bare Ru(0001), (ethylcyclopentadienyl)(pyrrolyl)ruthenium adsorbed on a full inhibitor layer of (dimethylamino)trimethylsilane (bound by SiMe3(NMe2) → SiC5H14N* + ½ H2; 1.9 per nm²), less one molecule per cell,, 1.57 nm² cell by r2SCAN+rVV10 -> shortest distance from the molecule's N to the surface's Ru 2.10 Å, d_min(Ru_mol–Ru_surf) 2.63 Å, precursor Ru height relative to the top of the undisturbed layer (highest heavy atom) -2.4 Å, net Bader charge of the adsorbed molecule -0.35 e